First-principles data

1. an isolated pair of neutral Cl and V atoms, lowest electronic state found, relative to the separate atoms: scalar-relativistic r²SCAN (remark: not checked against measurements) interaction energy (0.2 Å apart) 7567.6 eV, interaction energy (0.25 Å apart) 4853.5 eV, interaction energy (0.3 Å apart) 3193.6 eV, interaction energy (0.35 Å apart) 2177.4 eV, interaction energy (0.4 Å apart) 1541.3 eV, interaction energy (0.45 Å apart) 1118.2 eV
2. reaction of the H2F3⁻ anion with Si(OSiH3)F2–OSiH3 (model compound for SiO2) that cleaves the Si–O linkage in water, microsolvated by 3 extra waters, 1 mol/L etchant, associative route: PBE0-D3(BJ)/SMD//B3LYP-D4 (remark: this method missed its lab check) Gibbs energy of the fourth transition state relative to the separated reactants (Si-O breaks, 25 °C) 22.9 kJ/mol, Gibbs energy of the product complex relative to the separated reactants (25 °C) -0.1 kJ/mol
3. SiH3(NiPr2)(ads) on β-Si3N4(0001), surface termination 6.0 OH/nm² + 6.0 NH/nm², adsorbed without dissociation, 0.67/nm²: ωB97M-V//r²SCAN+rVV10 (remark: not checked against measurements; the surface is metastable, as it has a lower form) adsorption energy (negative if bound) -0.81 eV
4. gas-phase reaction MoCl5 + NH3 → MoCl4(NH2) + HCl: r²SCAN-D4//PBE0-D3(BJ) (remark: not checked against measurements) reaction enthalpy at 298 K -12.8 kJ/mol